Simulation summary

Within transition-state theory on optB88-vdW//r²SCAN+rVV10 (no better than guessing on published processes), the initial uptake of MoOCl4 after the inhibitor acetylacetone (enol) (100 Pa; a layer with a one-molecule gap in each cell wherever it stays) on clean W(110) vs. amorphous SiO2 with 4.1 OH/nm² (p_precursor = 10 Pa) (remark: r2SCAN+rVV10 missed its lab check on sticking probabilities; first steps on ideal surfaces, not a film's selectivity; one patch of a glass that a learned potential made; the slab has a lower form; this approach missed its lab check on selectivity; uptake on W(110) may be too high) is found to have a lg of the substrate-to-substrate uptake rate ratio, W(110) divided by SiO2, T = 250 °C of 1.1, a lg of the substrate-to-substrate uptake rate ratio, W(110) divided by SiO2, T = 400 °C of 1.9 and a lg of the substrate-to-substrate uptake rate ratio, W(110) divided by SiO2, T = 550 °C of 2.4.